compound, space group, system, functional, remark, average electron effective mass [m_0], lab value
OSZr, F-43m, -, DFT-r2SCAN, -, 0.53, -
InGaSSe, -, "sheet, -0.5% biaxial strain in its plane", DFT-r2SCAN, -, 0.24, -
Al2As2InP, Imm2, -, DFT (LDA), -, 0.08, -
Ge3N8Zr3, C2, -, DFT-r2SCAN, -, 0.70, -
ordered Cd0.75Zn0.25S, Pm, "(001) biaxial strain, ε = -0.5%", DFT-PBEsol, -, 0.13, -
rubidium bismuth oxide (RbBiO2), R-3m, -, DFT-PBE, -, 0.34, -
potassium bismuth tin oxide (KBiSn2O6), P4/mmm, -, SCAN, -, 0.38, -
HfO4Si, Cmmm, -, SCAN, -, 0.54, -
In2Ga2SeTe3, Fmm2, -1.5% biaxial strain in the (100) plane, RPBE, doubtful: the gap is so narrow that the bands may be inverted, 0.19, -
ordered CuIn0.5Ga0.5O2, Pmma, uniaxially strained by +1.5% along [001], DFT-PBE, -, 0.45, -
ordered GaSe0.25S0.75, P3m1, "(0001) biaxial strain, ε = -1.6%", PBE+D3(BJ), -, 0.60, -
chalcopyrite MgP2Si, I-42d, uniaxially strained by -1.6% along [001], SCAN, -, 0.35, -
ordered In0.2Ga0.6Al0.2P, Imm2, -, DFT-PBE, -, 0.11, -
MnSe, R-3m, -, DFT-PBEsol, doubtful, 0.70, -
strontium hafnium oxide (Sr4Hf3O10), I4/mmm, -, DFT-r2SCAN, -, 0.51, -
2H-MoTe2, P63/mmc, uniaxially strained by +1.2% along [1-100], vdW-DF-cx, doubtful, 0.49, -
AsO8PPb3, R3m, P = 8 GPa, DFT (LDA), -, 0.58, -
GeO6Si2Zn, R3, -, DFT-PBEsol, -, 0.99, -
Sb2Se3, Pnma, "(100) biaxial strain, ε = -1%", DFT (LDA), doubtful, 0.29, unstrained Sb2Se3 (Pnma): electron mass = 2.2 m_e
cadmium tin oxide (CdSnO2), P4mm, P = 1 GPa, r2SCAN+rVV10, -, 0.33, -
MoSeTe, P-6m2, -, PBE+D3(BJ), doubtful, 0.48, -
hexagonal Gd2O3, P-3m1, uniaxially strained by -2% along [11-20], DFT-PBEsol, doubtful, 3.05, -
cubic O3SrZr, Pm-3m, "+3% (111) biaxial strain, out-of-plane dimension fixed", TPSS, -, 0.51, -
ordered Ge2.5Si0.5N4, I-4, "(001) biaxial strain, ε = -0.5%", DFT-PBEsol, -, 0.25, -